According to vdW-DF3-opt2, Y2VAsO8 (I-4) has a polycrystalline shear modulus in the Voigt-Reuss-Hill approximation of 66.49 GPa, a VRH-averaged elastic modulus E of 174.1 GPa, an ω_max(Γ) of the simulation cell of 807.6 cm-1, a ν (Hill average) of 0.309, an aggregate compressional wave velocity VP of 6.903 km/s and a polycrystalline transverse sound velocity of 3.627 km/s.
According to HSE06+D3, HfZrTiS3Se3 (Cm, No. 8) has a V/N of 23.2 A^3/atom.
At the PBEsol level, Ir18FeSn17 (R3m, No. 160) shows an electronic density of states near the Fermi level (within about 0.4 eV) of 0.482 states/eV per atom, a spin polarization ratio near the Fermi energy of -3.16 % and a maximum spin magnetic moment on a single atom of 3.083 μ_B.
According to r2SCAN-L, W substituting for Zr in Hf2ZrNbN4 (P-6m2) (1 in 4) has an electronic density of states near the Fermi level (within about 0.4 eV) of 0.360 states/eV per atom.
At the PET-MAD-S 1.6 (machine-learned potential) level, a neutral titanium vacancy defect (site 2 of 3) in Ti2Se3 (P-31c, No. 163) (40-atom simulation cell, Ti-rich chemical potentials) shows a ΔEf of 1.86 eV.
At the r2SCAN level, CoCu2Al4 (Cm) shows a bulk modulus B of 129 GPa.
At the r2SCAN level, VN(1 1 0) surface (I41md, No. 109) (film 4.7 angstroms in thickness) shows a conduction band minimum below the vacuum level of 3.08 eV.
At the DD-RSH-CAM level, a neutral barium vacancy defect in Ba2VN3 (Cmcm, No. 63) (calculated in a cell of 36 atoms) (remark: doubtful) shows a computed maximum gap around the Fermi energy of 1.146 eV and a computed highest occupied to lowest unoccupied eigenvalue gap of 1.146 eV.
At the HSE06 level, Hf2VC3 (P-3m1, No. 164) (remark: doubtful: it includes the strain energy of another functional's geometry) shows a heat of formation of -0.84 eV/atom.
According to HSE06, the (001) surface of CsHgBrI2 (P21/m) (8.2 Å film) has a computed lowest direct band-gap energy E_dir of 3.483 eV.
At the r2SCAN level, MgTiAu4(0 1 0) surface (Cmmm, No. 65) (film 4.3 angstroms in thickness) shows a surface formation energy of 1.42 J m⁻².
At the r2SCAN level, BeHgS2(11-20) surface (R3m, No. 160) (film 5.6 angstroms in thickness) shows a surface formation energy of 0.24 J m⁻².
According to r2SCAN, CuAg3Al4O8 (R-3m, No. 166) has a heat of formation of -2.20 eV/atom.
According to r2SCAN, Ge substituting for Ti in L12 TiCo3 (Pm-3m) (1 in 8) (remark: doubtful) has an electronic density of states near the Fermi level (within about 0.4 eV) of 0.827 states/eV per atom, a spin polarization ratio near the Fermi energy of -73.63 % and a maximum spin magnetic moment on a single atom of 1.327 μ_B.
At the PBEsol level, ScInGaAlO6 (R3) shows an εs of 29.9.
At the HSE06 level, a neutral Hf interstitial in MgHfNi2Bi2 (Fdd2) (24-atom cell) (remark: doubtful: the moment doesn't fit the electron count, so bands are partly filled on this k-mesh) shows a computed highest occupied to lowest unoccupied eigenvalue gap of 0.000 eV, a cell spin magnetic moment of 1.25 μ_B and a maximum spin magnetic moment on a single atom of 0.492 μ_B.
According to PBEsol, MgRuIrGe(1 1 0) surface (F-43m, No. 216) (film 4.3 angstroms in thickness) has a workfunction of 4.20 eV.
At the HSE06 level, the (100) surface of BaBi5 (Immm) (7.6 Å film) (remark: doubtful: the cell's symmetry or starting geometry may have kept it from a lower structure) shows a workfunction of 3.91 eV.
At the r2SCAN level, Cs2LiMnH6 (P-3m1, No. 164) shows a heat of formation of -0.30 eV/atom.
According to r2SCAN+SOC, LaAu2Ag2 (I4/mmm) has an electronic density of states near the Fermi level (within about 0.2 eV) of 0.402 states/eV per atom.
At the PBEsol level, LaBrI2(0 1 0) surface (P21/m, No. 11) (film 11.4 angstroms in thickness) shows a conduction band minimum below the vacuum level of 3.57 eV.
According to r2SCAN, CaLaPd2As2(11-20) surface (P-3m1, No. 164) (film 4.3 angstroms in thickness) has a mean nearest-neighbor separation of 2.605 Å, a film thickness (nucleus to nucleus) of 2.228 Å and a minimum nearest-neighbour distance of 2.446 Å.
According to HSE06, a neutral indium vacancy defect in Ti3Ir4In (P4/mmm, No. 123) (32-atom cell, chemical potentials of the pure elements) (remark: doubtful: it includes the strain energy of another functional's geometry) has a ΔEf of 2.06 eV.
At the HSE06 level, Mg2Ga(0001) surface (P63/mmc, No. 194) (film 21.6 angstroms in thickness) shows a computed bandgap energy of 0.00 eV.
According to r2SCAN+rVV10, a neutral H vacancy in HPbOI (C2/m) (32-atom cell) has a mean outward relaxation of the nearest neighbours around the defect of 0.220 Å and a largest displacement of a host atom of 0.220 Å.
At the r2SCAN level, Y3Se2S2(0 0 1) surface (C2/m, No. 12) (film 13.6 angstroms in thickness) shows a surface formation energy of 0.52 J m⁻².
According to r2SCAN, the (110) surface of Ti4CuZn (P4/mmm) (8.2 Å film) has an electronic density of states near the Fermi level (within about 0.2 eV) of 1.371 states/eV per atom.
According to HSE06, an atomically thin sheet of SnTiNb2S8 has a workfunction of 5.92 eV.
According to HSE06, the (100) surface of Cs2AgAuCl6 (I4/mmm) (3.6 Å film) has an ionization potential (IP) of 7.07 eV.
At the PBEsol level, substitutional nitrogen on the carbon site in Ti3TaC2 (P63/mmc, No. 194) (substituted fraction x = 1/16) shows an electronic density of states near the Fermi level (within about 0.4 eV) of 0.598 states/eV per atom.
At the PBEsol level, Si substituting for P (site 2 of 2) in B7N5P2 (R3m) (25% Si) shows an electronic density of states near the Fermi level (within about 0.4 eV) of 0.086 states/eV per atom.
At the HSE06 level, a neutral Al vacancy (next to 3 Co) in CoCuAl3 (R3m) (35-atom cell, from the pure elements) (remark: doubtful: it includes the strain energy of another functional's geometry) shows a ΔEf of 1.06 eV.